GaSb (#216), primary knock-on antimony atom, single 13.1 eV recoil event, 4 Ga nearest neighbours, 144-atom supercell at 0 K, initial velocity ~3° from [100] and 52° from the vector to one of those neighbours, aimed to miss the Ga atom 4.7 Å ahead by 2.0 Å
functional: PBEsol on r2SCAN geometries
remark: not checked against measurements; the atoms were still rearranging at a trajectory's end
stored energy of the relaxed damage: 1.23 eV

Sb2Te3, recoiling Te atom, tetradymite structure, bonded to 3 Sb, 140-atom cell at 0 K, at r2SCAN+rVV10's lattice, kicked about 3° off [10-10], 64° from pointing at a bonded neighbour, on a line that passes 1.8 Å from the Sb atom 4.9 Å ahead, one trajectory after a recoil of 8.29 eV
functional: r2SCAN
remark: not checked against measurements
stored energy of the relaxed damage: 3.40 eV

InP (#216), primary knock-on indium atom, 14.3 eV PKA bonded to 4 P, 144-atom supercell, 0 K, recoil along [0.34 0.92 -1], 49° from the direction to a bonded neighbor, impact parameter 1.0 Å relative to the In atom 4.0 Å ahead, single trajectory
functional: RPBE on r2SCAN geometries
remark: not checked against measurements
stored energy of the relaxed damage: 4.85 eV